Simulation summary

G0W0@r2SCAN run on HgF2 (space group P42/mnm) finished: calculated Eg (G0W0) = 3.68 eV
G0W0@r2SCAN run on Ra2Ba2O(O2)3 (space group P4/nmm) finished: calculated Eg (G0W0) = 3.82 eV
G0W0@r2SCAN run on TlTcO4 (space group I41/a) finished: calculated Eg (G0W0) = 4.01 eV
G0W0@r2SCAN run on Bi₂GeS₄ (space group R-3m, #166) finished: calculated Eg (G0W0) = 1.22 eV
G0W0@r2SCAN run on Cs6HfTeF8 (space group Fm-3m) finished: calculated Eg (G0W0) = 4.30 eV
G0W0@r2SCAN run on Al₄Sb₂Te₃ (space group Imm2, #44) finished: calculated Eg (G0W0) = 2.04 eV
G0W0@r2SCAN run on Li₂TlCa₄InO₈ (space group P4mm, #99) finished: calculated Eg (G0W0) = 1.86 eV
G0W0@r2SCAN run on RaHfN₂ (space group Cmce, #64) finished: calculated Eg (G0W0) = 1.90 eV